Calculated properties

Ti6MnSb2 in P-62m
functional: r2SCAN
Weiss temperature: 437 K

Na₂NbF₆ in #136
functional: r2SCAN
Weiss temperature: -0.33 K

alpha-cobalt(II) pyrophosphate
functional: r2SCAN+U
Weiss temperature: 0.099 K

La₄FeGa₃O₁₂ in #2
functional: r2SCAN+U
Weiss temperature: -61 K